First-principles data

Within DFT (LDA), Ag2 Au1 Sn1 (space group P3m1) (+1.5% biaxial (0001) strain at constant perpendicular cell length) (remark: doubtful) is found to have a density of electronic states g(E) within roughly 0.2 eV on either side of the Fermi level of 0.314 states/eV per atom.